Task: estimate the r²SCAN result for t-phase (P42/nmc) Hf₀.₅Zr₀.₅O₂ with Y dopants on 6.25% of cation sites and both compensating (1.56%) and uncompensated (3.12%) vacancies on the O sublattice (relaxed lattice parameters and positions (zero stress), one Hf₁₅Zr₁₅Y₂O₆₁ SQS, no configurational averaging) (remark: not checked against measurements).
Answer: tr(ε_∞)/3 5.19

Q: What does HSE give for monoclinic (P21/c) HfO2 with La on 3.12% of the cation sites, Al on 3.12% of the cation sites and compensating vacancies on 1.56% of the O sites (stress-free, one quasi-random Hf30LaAlO63 cell) (remark: not checked against measurements)?
A: The tr(ε_∞)/3 is 4.23.

Task: estimate the r²SCAN result for polar orthorhombic (Pca21) ZrO₂ with Ga on 12.5% of the cation sites and F on 6.25% of the anion sites (relaxed lattice parameters and positions (zero stress), one Zr₂₈Ga₄O₆₀F₄ SQS, no configurational averaging) (remark: not checked against measurements).
Answer: tr(ε_∞)/3 4.77

Q: What does r2SCAN+rVV10 give for tetragonal P42/nmc HfO₂ with Sn substituting 3.12% of the cations (relaxed lattice parameters and positions (zero stress), one Hf₃₁SnO₆₄ SQS, no configurational averaging) (remark: not checked against measurements)?
A: The tr(ε_∞)/3 is 4.76.

Q: What does r2SCAN+rVV10 give for m-Hf₀.₅Zr₀.₅O₂ (space group P21/c) with substitutional Gd at 6.25% and Ga at 6.25% of cation sites plus charge-compensating vacancies at 3.12% of O sites (relaxed lattice parameters and positions (zero stress), one Hf₁₄Zr₁₄Gd₂Ga₂O₆₂ SQS, no configurational averaging) (remark: not checked against measurements)?
A: The tr(ε_∞)/3 is 4.61.

Q: What does HSE give for monoclinic ZrO₂ (P21/c) alloyed with Ge at 18.8% of the metal sites (relaxed lattice parameters and positions (zero stress), one Zr₂₆Ge₆O₆₄ SQS, no configurational averaging) (remark: not checked against measurements; the monoclinic phase is strongly distorted)?
A: The tr(ε_∞)/3 is 4.41.

Task: estimate the r2SCAN+rVV10 result for polar orthorhombic (Pca21) Hf0.5Zr0.5O2 with La on 6.25% of the cation sites, Ge on 3.12% of the cation sites and compensating vacancies on 1.56% of the O sites (stress-free, one quasi-random Zr15Hf14La2GeO63 cell) (remark: not checked against measurements).
Answer: tr(ε_∞)/3 4.81

Q: What does HSE give for lanthanum–cerium co-doped tetragonal Hf₀.₅Zr₀.₅O₂ (P42/nmc), on 12.5% and 6.25% of cation sites respectively, with 3.12% of O sites vacant as compensation (relaxed lattice parameters and positions (zero stress), one Hf₁₃Zr₁₃La₄Ce₂O₆₂ SQS, no configurational averaging) (remark: not checked against measurements; the tetragonal cell is distorted, and is tetragonal only on average)?
A: The tr(ε_∞)/3 is 4.57.

Q: What does r²SCAN give for Pca21-phase ZrO₂ doped with 6.25% La and 3.12% Ge (cation-site basis) and containing 1.56% compensating O vacancies (O-site basis) (relaxed lattice parameters and positions (zero stress), one Zr₂₉La₂GeO₆₃ SQS, no configurational averaging) (remark: not checked against measurements)?
A: The tr(ε_∞)/3 is 4.94.

Task: estimate the r²SCAN result for tetragonal (P42/nmc) HfO2 with Sn on 6.25% of the cation sites (clamped to the polar phase's (001) plane at -2% biaxial strain, in its own lowest orientation, one quasi-random Hf30Sn2O64 cell) (remark: not checked against measurements; the tetragonal cell is distorted, and is tetragonal only on average).
Answer: tr(ε_∞)/3 4.64

Q: What does HSE give for cation–anion co-doped tetragonal ZrO₂ (P42/nmc) with Gd on 3.12% of cation sites and F on 1.56% of anion sites (relaxed lattice parameters and positions (zero stress), one Zr₃₁GdO₆₃F SQS, no configurational averaging) (remark: not checked against measurements)?
A: The tr(ε_∞)/3 is 4.69.

Task: estimate the r²SCAN result for monoclinic (P21/c) ZrO2 with Nb on 12.5% of the cation sites and compensating vacancies on 3.12% of the cation sites (stress-free, one quasi-random Zr27Nb4O64 cell) (remark: not checked against measurements).
Answer: tr(ε_∞)/3 4.98

Q: What does r²SCAN give for P42/nmc-phase Hf₀.₅Zr₀.₅O₂ (tetragonal) (ε_xx = ε_yy = 0% referred to the polar phase's (111) plane, this phase's own lowest-energy orientation, one SQS realization, Hf₁₆Zr₁₆O₆₄) (remark: not checked against measurements)?
A: The tr(ε_∞)/3 is 4.91.

Q: What does GGA-PBEsol give for monoclinic Hf₀.₅Zr₀.₅O₂ (P21/c) alloyed with Ge at 6.25% of the metal sites (relaxed lattice parameters and positions (zero stress), one Hf₁₅Zr₁₅Ge₂O₆₄ SQS, no configurational averaging) (remark: not checked against measurements)?
A: The tr(ε_∞)/3 is 5.11.

Task: estimate the GGA-PBEsol result for polar orthorhombic (Pca21) ZrO2 with In on 6.25% of the cation sites and Ta on 6.25% of the cation sites (stress-free, one quasi-random Zr28In2Ta2O64 cell) (remark: not checked against measurements).
Answer: tr(ε_∞)/3 5.54

Task: estimate the HSE result for tetragonal (P42/nmc) HfO2 with Ga on 12.5% of the cation sites and Nb on 12.5% of the cation sites (stress-free, one quasi-random Hf24Ga4Nb4O64 cell) (remark: not checked against measurements; the tetragonal cell is distorted, and is tetragonal only on average; the cell is held, and may deform if free).
Answer: tr(ε_∞)/3 4.47

Q: What does LDA give for ZrO₂:Sc (6.25 cat%) in the monoclinic P21/c phase with compensating V_O on 1.56% of sites (relaxed lattice parameters and positions (zero stress), one Zr₃₀Sc₂O₆₃ SQS, no configurational averaging) (remark: not checked against measurements)?
A: The tr(ε_∞)/3 is 5.24.

Q: What does GGA-PBEsol give for tetragonal (P42/nmc) HfO2 with Y on 12.5% of the cation sites and compensating vacancies on 3.12% of the O sites, with the dopants clustered on neighbouring sites (fully relaxed Hf₂₈Y₄O₆₂ supercell) (remark: not checked against measurements; the tetragonal cell is distorted, and is tetragonal only on average; the cell is held, and may deform if free)?
A: The tr(ε_∞)/3 is 5.02.

Task: estimate the GGA-PBEsol result for Mg-doped tetragonal (P42/nmc) HfO₂ with Mg on 3.12% of cation sites and compensating vacancies on 1.56% of O sites (ε_xx = ε_yy = -3% referred to the polar phase's (001) plane, this phase's own lowest-energy orientation, one SQS realization, Hf₃₁MgO₆₃) (remark: not checked against measurements; the tetragonal cell is distorted, and is tetragonal only on average).
Answer: tr(ε_∞)/3 5.07

Task: estimate the r²SCAN result for P42/nmc tetragonal HfO₂ containing 12.5% lutetium and 12.5% tantalum on the metal sites (relaxed lattice parameters and positions (zero stress), one Hf₂₄Lu₄Ta₄O₆₄ SQS, no configurational averaging) (remark: not checked against measurements; the tetragonal cell is distorted, and is tetragonal only on average).
Answer: tr(ε_∞)/3 4.74

Task: estimate the LDA result for tetragonal (P42/nmc) HfO2 with Sc on 9.38% of the cation sites and P on 9.38% of the cation sites (stress-free, one quasi-random Hf26Sc3P3O64 cell) (remark: not checked against measurements; the tetragonal cell is distorted, and is tetragonal only on average; the cell is held, and may deform if free).
Answer: tr(ε_∞)/3 4.93

Task: estimate the r²SCAN result for monoclinic (P21/c) Hf0.5Zr0.5O2 with Y on 6.25% of the cation sites, Gd on 6.25% of the cation sites and compensating vacancies on 3.12% of the O sites (stress-free, one quasi-random Hf14Zr14Y2Gd2O62 cell) (remark: not checked against measurements).
Answer: tr(ε_∞)/3 4.57

Task: estimate the r²SCAN result for monoclinic (P21/c) ZrO2 with La on 6.25% of the cation sites, Si on 3.12% of the cation sites and compensating vacancies on 1.56% of the O sites (stress-free, one quasi-random Zr29La2SiO63 cell) (remark: not checked against measurements).
Answer: tr(ε_∞)/3 4.71

Task: estimate the GGA-PBEsol result for monoclinic HfO₂ (P21/c) alloyed with C at 6.25% of the metal sites (relaxed lattice parameters and positions (zero stress), one Hf₃₀C₂O₆₄ SQS, no configurational averaging) (remark: not checked against measurements).
Answer: tr(ε_∞)/3 4.78